Simulation summary

Crystal & Space group & System & Functional & Result \\
\hline
CaMnNaO$_4$ & Cmcm, orthorhombic & - & r2SCAN+U & formation energy -2.19 eV/atom \\
Zr2Si & I4/mcm & (112) surface & r2SCAN meta-GGA & work function 3.29 eV \\
Li$_2$Pt(30-31) surface & P6/mmm, hexagonal & - & r2SCAN meta-GGA & surface energy 0.93 J/m2 \\
Al$_3$Zr$_2$(0 1 0) surface & Fdd2, orthorhombic & - & r2SCAN meta-GGA & surface energy 2.07 J/m2 \\